Simulation summary

r2SCAN+rVV10 with HSE06 band edges predicts that Fm-3m LiI(100) on Fm-3m PbS(100) has a hole barrier from LiI into PbS of -0.873 eV and an electron barrier from PbS into LiI of 3.65 eV.

r2SCAN+rVV10 with HSE06 band edges gives Cu2ZnSiTe4(110) on top of BaSnO3(110), lattice match 2 a hole barrier from Cu2ZnSiTe4 into BaSnO3 of 2.19 eV and an electron barrier from BaSnO3 into Cu2ZnSiTe4 of 0.479 eV.

r2SCAN+rVV10 with HSE06 band edges gives Pna21 ZnSiN2(120) on Pmc21 ScAlN2(100) [wurtzite (11-20)] a hole barrier from ZnSiN2 into ScAlN2 of 0.377 eV and an electron barrier from ScAlN2 into ZnSiN2 of 1.05 eV.

r2SCAN+rVV10 with HSE06 band edges predicts that BeF2(10-11) on top of Ge(110) has a hole barrier from BeF2 into Ge of -7.51 eV and an electron barrier from Ge into BeF2 of 2.88 eV.

r2SCAN+rVV10 with HSE06 band edges predicts that PbZrO3(100) on top of Ca3BiN(110) has a hole barrier from PbZrO3 into Ca3BiN of -2.94 eV and an electron barrier from Ca3BiN into PbZrO3 of -0.114 eV.

r2SCAN+rVV10 with HSE06 band edges gives MgO(100) on top of KYS2(10-14) a hole barrier from MgO into KYS2 of -0.540 eV and an electron barrier from KYS2 into MgO of 2.90 eV.

r2SCAN+rVV10 with HSE06 band edges gives cubic GaN(110) on top of CdZnTe2(100) [zincblende (110)] a hole barrier from GaN into CdZnTe2 of -1.27 eV and an electron barrier from CdZnTe2 into GaN of 0.207 eV.

r2SCAN+rVV10 with HSE06 band edges predicts that cubic LaAlO3(110) on top of Si(110) has a hole barrier from LaAlO3 into Si of -4.34 eV and an electron barrier from Si into LaAlO3 of -0.587 eV. In the lab, the interface of Si with LaAlO3 shows a valence band offset of 3.2 eV (Si's edge is the higher, film, XPS). In the lab, the interface of Si with LaAlO3 (amorphous) shows a conduction band offset of 1.8 eV (LaAlO3's edge is the higher, derived from valence band offset with 6.2 eV gap).

r2SCAN+rVV10 with HSE06 band edges gives SrMg2As2(0001) on top of Cs2ZrCl6(111) a hole barrier from SrMg2As2 into Cs2ZrCl6 of 4.36 eV and an electron barrier from Cs2ZrCl6 into SrMg2As2 of 1.29 eV.

r2SCAN+rVV10 with HSE06 band edges predicts that Ag2O(110) on top of Sc2O3(110) has a hole barrier from Ag2O into Sc2O3 of 0.881 eV and an electron barrier from Sc2O3 into Ag2O of -3.77 eV.

r2SCAN+rVV10 with HSE06 band edges gives LaCuOS(001) on top of Mg2Sn(110), lattice match 4 a hole barrier from LaCuOS into Mg2Sn of -1.45 eV and an electron barrier from Mg2Sn into LaCuOS of 1.36 eV.

r2SCAN+rVV10 with HSE06 band edges gives hexagonal CdS(10-10) on top of AlInN2(110) [wurtzite (10-10)] a hole barrier from CdS into AlInN2 of 0.468 eV and an electron barrier from AlInN2 into CdS of 0.144 eV.

r2SCAN+rVV10 with HSE06 band edges gives P-3m1 Ge2Sb2Te5(0001) on Fm-3m MgO(100) a hole barrier from Ge2Sb2Te5 into MgO of 1.71 eV and an electron barrier from MgO into Ge2Sb2Te5 of -4.65 eV.

r2SCAN+rVV10 with HSE06 band edges predicts that InP(110) on top of NdAlO3(10-14), lattice match 2 (remark: 4f levels left out) has a hole barrier from InP into NdAlO3 of 2.73 eV and an electron barrier from NdAlO3 into InP of -1.57 eV.

r2SCAN+rVV10 with HSE06 band edges predicts that tetragonal ZrO2(001) on top of RuAl2(101) has a hole barrier from ZrO2 into RuAl2 of -4.75 eV and an electron barrier from RuAl2 into ZrO2 of 0.350 eV.

r2SCAN+rVV10 with HSE06 band edges gives RbLuO2(10-14) on top of NaF(100) a hole barrier from RbLuO2 into NaF of 3.69 eV and an electron barrier from NaF into RbLuO2 of 0.0223 eV.